compound; functional; remark; thermochemical onset at 0 K [eV]
dissociative ionization of gaseous NbI by electron impact to give Nb + I⁺ + 2 e⁻; CCSD(T)//ωB97X-D3(BJ); "not checked against measurements; includes a large, rough spin-orbit shift"; 13.42
gas-phase ion-pair formation e⁻ + GaCl2(NEtMe) → GaCl(NEtMe)⁺ + Cl⁻ + e⁻; r²SCAN-D4//ωB97X-D3(BJ); not checked against measurements; 7.70